DFT results

Formula & Symmetry & System & Method & DOS within ~0.2 eV of E$_F$ [states/eV per atom] \\
\hline
(11-20)-oriented rhombohedral Al1 Pd1 Sr2 surface & R3m & 17.4 Å thick layer & DFT (PBEsol) & 0.804 \\